According to transition-state theory on RPBE//r2SCAN+rVV10, the etch step Cl(g) → Cl (on the site's own Si), with the surface's Si-Si and Si-Si (the named bond) parted (the first reaction of Cl• near the Si-Si back bond of (*Si)2SiCl2; once the site has reacted with 1 Cl2) on Si(111) with one Cl on each top Si atom (1.15 nm² supercell) (remark: r2SCAN+rVV10 missed its lab check on barriers; an adsorbed atom starts beneath the surface; another bond may react more easily; includes the strain of a crowded layer; semilocal DFT tends to lower or remove radicals' barriers; without the halogen atom's spin-orbit coupling) has a common logarithm of the reaction frequency per free site in s⁻¹ at 25 °C, gas supplied at 1 Torr of -1.7, a common logarithm of the reaction frequency per free site in s⁻¹ at 250 °C, gas supplied at 1 Torr of 0.8 and a common logarithm of the reaction frequency per free site in s⁻¹ at 600 °C, gas supplied at 1 Torr of 2.2.